We ran PBE+D3(BJ) on ordered SnS1.25Se0.75 [Cm, No. 8] (Cm order with 46% unlike pairs) and found that its E_rel (reference: Cm ordering, 33% unlike pairs) is -1.208 meV per atom.